We ran r2SCAN+rVV10 on one H2S molecule on free-standing monolayer h-BN with a triangular 16-atom hole (ten B and six N) whose 12 rim atoms are replaced by O (the relaxed defect's two sides differ, and one is called the upper, in its physisorption well on the upper side) and found that its height of its centre of mass above the sheet's mid-plane is 2.62 Å, its in-plane radial distance r of the center of mass from the defect center is 3.09 Å, its angle between the line from the molecule's S to the mean of its H and the normal that points away from the sheet is 164 degrees, its molecular Bader charge is 0.00 e, its minimum H(molecule)–O(membrane) separation is 2.40 Å and its minimum S(molecule)–O(membrane) separation is 3.54 Å.